Crystal & Space group & Functional & Bulk modulus under hydrostatic pressure [GPa] \\
\hline
Cs2AlF5 & P4/mmm & r2SCAN, under hydrostatic pressure & 27 \\
CdI2-type MgI2 & - & r2SCAN+rVV10, under hydrostatic pressure & 16 \\